- Mg1 S6 Sc5 (space group P-3m1, No. 164), spin-orbit: if heavy: linear response in r2SCAN electron-phonon interaction constant λ 0.72
- B8 Mg3 Mo1 (space group P6/mmm, No. 191): linear response in r2SCAN electron-phonon interaction constant λ 0.56